Computed values

optPBE-vdW gives a chlorine-for-oxygen substitution (2-fold site) in CuSiO₃ (copper(II) metasilicate) [Pmma] (on 1 of 18 sublattice sites) (remark: not the ground state; doubtful: the moment doesn't fit the electron count, so bands are partly filled on this k-mesh) a total spin magnetic moment of the cell of 3.523 Bohr magnetons and a highest spin magnetic moment among all atomic sites of 0.570 Bohr magnetons. r²SCAN+rVV10 predicts that a chlorine-for-sulfur substitution (next to 2 Hf and 1 Zr) in a sheet of HfS₆TiZr (8.33% Cl doping) (remark: doubtful) has a total spin magnetic moment of the cell of 0.336 Bohr magnetons and a highest spin magnetic moment among all atomic sites of 0.138 Bohr magnetons. r²SCAN+rVV10 gives a scandium-for-bismuth substitution in trirutile Bi₂MgO₆ (on 1 of 8 sublattice sites) (remark: doubtful: the moment doesn't fit the electron count, so bands are partly filled on this k-mesh) a total spin magnetic moment of the cell of 0.667 Bohr magnetons and a highest spin magnetic moment among all atomic sites of 0.434 Bohr magnetons. r2SCAN gives an erbium-for-strontium substitution (8-fold site) in SrHfO₃ (strontium hafnium oxide) [Cmcm] (12.5% Er doping) (remark: doubtful) a total spin magnetic moment of the cell of 2.444 Bohr magnetons and a highest spin magnetic moment among all atomic sites of 2.438 Bohr magnetons. r²SCAN+D3(BJ) gives a sulfur-for-bromine substitution in anti-K2NiF4-type Br₂K₄O (on 1 of 10 sublattice sites) a total spin magnetic moment of the cell of 1 Bohr magnetons and a highest spin magnetic moment among all atomic sites of 0.209 Bohr magnetons. r2SCAN gives an iridium-for-gallium substitution in hexagonal GaInO₃ (on 1 of 6 sublattice sites) (remark: doubtful) a total spin magnetic moment of the cell of 2 Bohr magnetons. HLE16 predicts that an antimony-for-germanium substitution in BrClGe [Pmn2₁] (on 1 of 8 sublattice sites) has a total spin magnetic moment of the cell of 0.998 Bohr magnetons and a highest spin magnetic moment among all atomic sites of 0.401 Bohr magnetons. SCAN+rVV10 gives a neutral scandium self-interstitial in Cl₆Fr₂InSc [Fm3̄m] (30-atom supercell) a total spin magnetic moment of the cell of 3 Bohr magnetons and a highest spin magnetic moment among all atomic sites of 0.997 Bohr magnetons. vdW-DF-C09 predicts that a neutral missing zinc atom in F₆SrZn₂ [C2/m] (36-atom supercell) (remark: doubtful) has a total spin magnetic moment of the cell of 2 Bohr magnetons. GAM gives neutral fluorine at an interstitial site in O₃ScV [Pnma] (40-atom supercell) a total spin magnetic moment of the cell of 15 Bohr magnetons and a highest spin magnetic moment among all atomic sites of 1.905 Bohr magnetons. PBEsol gives an iridium-for-tungsten substitution in scheelite-type barium tungsten oxide [I4₁/a] (on 1 of 4 sublattice sites) a total spin magnetic moment of the cell of 1 Bohr magnetons and a highest spin magnetic moment among all atomic sites of 0.443 Bohr magnetons. BEEF-vdW predicts that a tin-for-bismuth substitution in AlBiCa₂O₆ [P2₁/c] (on 1 of 4 sublattice sites) has a total spin magnetic moment of the cell of 0.987 Bohr magnetons and a highest spin magnetic moment among all atomic sites of 0.114 Bohr magnetons. PBEsol predicts that a phosphorus-for-sulfur substitution (next to 1 Hf) in Ba₂HfOS₃ [Immm] (on 1 of 15 sublattice sites) has a total spin magnetic moment of the cell of 1 Bohr magnetons and a highest spin magnetic moment among all atomic sites of 0.499 Bohr magnetons. r²SCAN+rVV10 gives an aluminum-for-vanadium substitution in O₇Si₂SrV [P2₁/m] (on 1 of 4 sublattice sites) a total spin magnetic moment of the cell of 2 Bohr magnetons and a highest spin magnetic moment among all atomic sites of 0.544 Bohr magnetons. PBEsol gives a carbon-for-nitrogen substitution (site 2 of 4) in Al₂Ga₃N₆Sc [R3] (on 1 of 24 sublattice sites) a total spin magnetic moment of the cell of 0.999 Bohr magnetons and a highest spin magnetic moment among all atomic sites of 0.288 Bohr magnetons. MS1 gives a hafnium-for-tantalum substitution in wolframite-type scandium orthotantalate (on 1 of 4 sublattice sites) a total spin magnetic moment of the cell of 0.999 Bohr magnetons and a highest spin magnetic moment among all atomic sites of 0.187 Bohr magnetons.